Computed values

Within r2SCAN, AlGe (P2₁/c) is found to have a density of 3.94 g/cm3, a decomposition energy (negative if stable) of 33 meV/atom and a cohesion energy of 3.70 eV per atom.
Within r²SCAN+rVV10, RaMg₂Pt (Cmcm) is found to have a density of 7.05 g/cm3, a decomposition energy (negative if stable) of 16 meV/atom, a cohesion energy of 3.39 eV per atom and a density of states at the Fermi energy of 0.51 per eV per atom.
BaAl₂Si₂ (I4/mmm) was studied in r2SCAN, where its density equals 3.57 g/cm3, its decomposition energy (negative if stable) equals 10 meV/atom, its cohesion energy equals 4.07 eV per atom and its density of states at the Fermi energy equals 0.19 per eV per atom.
NaCeSe₂ (R-3m) was studied in r2SCAN, where its density equals 4.77 g/cm3, its decomposition energy (negative if stable) equals -81 meV/atom and its cohesion energy equals 4.50 eV per atom.
SrSiTeO₆ (P312) was studied in r²SCAN+rVV10, where its density equals 4.93 g/cm3, its decomposition energy (negative if stable) equals -4 meV/atom and its cohesion energy equals 5.30 eV per atom.
LaAuSb (P6₃/mmc) was studied in r2SCAN, where its density equals 9.34 g/cm3, its decomposition energy (negative if stable) equals 3 meV/atom, its cohesion energy equals 4.42 eV per atom and its density of states at the Fermi energy equals 0.04 per eV per atom.
Within r²SCAN+U, CrGeO₄ (I4₁md) is found to have a density of 5.56 g/cm3, a decomposition energy (negative if stable) of 23 meV/atom and a density of states at the Fermi energy of 0.04 per eV per atom.
AsSe₂ (C2) was studied in r²SCAN+rVV10, where its density equals 4.87 g/cm3, its decomposition energy (negative if stable) equals 15 meV/atom and its cohesion energy equals 2.92 eV per atom.
NdIr2B2 (Fddd) was studied in r2SCAN, where its density equals 12.17 g/cm3, its decomposition energy (negative if stable) equals -61 meV/atom and its density of states at the Fermi energy equals 0.40 per eV per atom.
Within r2SCAN, Gd₃Ni₆Sn₂ (Im-3m) is found to have a density of 9.23 g/cm3, a decomposition energy (negative if stable) of 77 meV/atom, a cohesion energy of 4.64 eV per atom and a density of states at the Fermi energy of 0.71 per eV per atom.
In2AlN3 (I-4m2) was studied in r²SCAN+rVV10, where its density equals 6.09 g/cm3, its decomposition energy (negative if stable) equals 74 meV/atom and its cohesion energy equals 4.49 eV per atom.
Sb₃SeS₃ (P-1) was studied in r²SCAN+D4, where its density equals 4.56 g/cm3, its decomposition energy (negative if stable) equals 94 meV/atom and its density of states at the Fermi energy equals 0.15 per eV per atom.